Simulation summary

Crystal; Functional; Formation energy referenced to the atom in crystalline Si [eV]
Si migration along O-Si⁴⁺-O at the Si(001)/SiO2 interface (model A, around site 12, Si-O-Si angles 136° and 139°); HSE06 (VASP, on relaxed structures); 2.80
F diffusion along the Si⁰–Si³⁺–O pathway at a thick Si(001)/SiO2 interface (model H, entry 22, Si–Si distance 2.42 Å, Si–O–Si angle 142°); HSE06 (CP2K, on relaxed structures, arrangements: 3); -1.81
phosphorus migrating across the O–Si(IV)–O unit around site 113 (148° and 147° Si–O–Si bridges) in SiO2 glass with a single oxygen vacancy; HSE06 (VASP, on relaxed structures, arrangements: 3); 3.20
Ca hop via O–Si⁴⁺–O in a-SiO2 (model A, site 119, θ(Si–O–Si) = 154°, 137°, strain ε = +2.0%); r2SCAN (CP2K, on a learned potential's structure); -1.58